{"formula": "rhombohedral MgZn4Te5", "sg": "R3m", "xc": "HSE06+D3", "heat of formation [eV/atom]": -0.61}
{"formula": "orthorhombic Cr2MnC", "sg": "Pnma", "xc": "r2SCAN", "V/N [Å³/atom]": 9.9}
{"formula": "monoclinic Li5BeMn2N3S", "sg": "Pc", "xc": "r2SCAN", "magnetic moment [μ_B/atom]": 0.00}
{"formula": "hexagonal TiCr4B10", "sg": "P-6m2", "xc": "HSE06", "theoretical band-gap energy [eV]": 0.00}